compound & symmetry & system & method & result \\
\hline
Ti3Ir2Pd & P4/mmm & neutral Ir vacancy, 24-atom cell, from the pure elements & SOGGA11 & formation energy 2.2 eV \\
IrIn3 & P4_2/mnm, tetragonal & Ag_In (8-fold site), 1/24 substitution & HSE & substitution energy 0.1 eV \\